Simulation summary

* VW2Si6 (space group I4/mmm), Ta substituting for V, 1 in 4: r²SCAN+rVV10 density of states within about 0.4 eV of the Fermi level 0.226 states/eV per atom
* Y5IrZn4 (space group P4/mmm, #123), Ir_Zn^× (14-fold site), cell size N_atoms = 40: r²SCAN density of states within about 0.4 eV of the Fermi level 0.637 states/eV per atom
* CsCoS2 (space group Immm), Sb substituting for S (site 1 of 2), 1 in 16: BEEF-vdW density of states within about 0.4 eV of the Fermi level 0.880 states/eV per atom, spin polarisation near the Fermi level -9.80 %, net spin moment of the cell 17.69 μB, largest spin moment on one atom 1.888 μB
* Mg5Pt3 (space group I4/mcm): HSE12s density of states within about 0.4 eV of the Fermi level 0.313 states/eV per atom
* Ti4TaV3C4 (space group R3m, #160), v_V^×, cell size N_atoms = 24: r²SCAN+SOC density of states within about 0.4 eV of the Fermi level 0.652 states/eV per atom
* VFeSb (space group P63/mmc, #194), v_Sb^×, cell size N_atoms = 36: r²SCAN (remark: doubtful) density of states within about 0.4 eV of the Fermi level 0.730 states/eV per atom, spin polarisation near the Fermi level -3.68 %, net spin moment of the cell 27.26 μB, largest spin moment on one atom 2.776 μB
* Fe4RuSi7 (space group Amm2, #38), distant pair: HSE density of states within about 0.4 eV of the Fermi level 0.349 states/eV per atom
* LaYAgZn (space group P4mm, #99), Zr_Y, on 1 of 8 sublattice sites: r²SCAN+SOC density of states within about 0.4 eV of the Fermi level 0.870 states/eV per atom